First-principles data

Cd3Zn5S5Se3 [Cm] by GGA-PBE => shortest Cd–neighbor distance in the first coordination shell 2.541 Å, longest Cd bond length in the first coordination shell 2.643 Å
CdPTe3 [C2/m] by PBE+D3(BJ) => shortest Cd–neighbor distance in the first coordination shell 3.001 Å, longest Cd bond length in the first coordination shell 3.019 Å
Mg2CdO3 [C2/m] by GGA-PBEsol => shortest Cd–neighbor distance in the first coordination shell 2.272 Å, longest Cd bond length in the first coordination shell 2.329 Å
CdCo2O3 [C2/m] by GGA-PBE => shortest Cd–neighbor distance in the first coordination shell 2.364 Å, longest Cd bond length in the first coordination shell 2.385 Å
CoCdSb2S2 [Pm] by DFT-LDA => shortest Cd–neighbor distance in the first coordination shell 2.566 Å, longest Cd bond length in the first coordination shell 2.902 Å
Cd6ZnSTe6 [Cm] by GGA-PBEsol => shortest Cd–neighbor distance in the first coordination shell 2.534 Å, longest Cd bond length in the first coordination shell 2.822 Å
BeCd4Se2Te3 [Cm] by r²SCAN => shortest Cd–neighbor distance in the first coordination shell 2.664 Å, longest Cd bond length in the first coordination shell 2.839 Å
H2CdGeO4 [Pm] by GGA-PBEsol (remark: doubtful) => shortest Cd–neighbor distance in the first coordination shell 2.212 Å
Cd8SSe7 [Pm] by DFT-LDA => shortest Cd–neighbor distance in the first coordination shell 2.510 Å, longest Cd bond length in the first coordination shell 2.619 Å
PbCdS2O6 [Pm] by GGA-PBEsol (remark: doubtful) => shortest Cd–neighbor distance in the first coordination shell 2.377 Å
Cd3In2SnO8 [Cm] by GGA-PBEsol => shortest Cd–neighbor distance in the first coordination shell 2.144 Å, longest Cd bond length in the first coordination shell 2.267 Å
ordered Cd0.75Zn0.25Se [Cm] by GGA-PBEsol => shortest Cd–neighbor distance in the first coordination shell 2.602 Å, longest Cd bond length in the first coordination shell 2.658 Å
Cd3S2Se [Cm] by GGA-PBEsol => shortest Cd–neighbor distance in the first coordination shell 2.522 Å, longest Cd bond length in the first coordination shell 2.633 Å